First-principles data

With r²SCAN, we obtain for CaPt2GaGe [P4/nmm] a principal component of the electric field gradient at the calcium site of 1.13 ×10²¹ V/m², an electric field gradient asymmetry η at the calcium nucleus of 0.00, an absolute value of the nuclear quadrupole coupling constant of calcium of 1.12 MHz, a max. NQR freq. (Ca) of 0.239 MHz, a principal component of the electric field gradient at the gallium site of -3.25 ×10²¹ V/m² and an electric field gradient asymmetry η at the gallium nucleus of 0.00.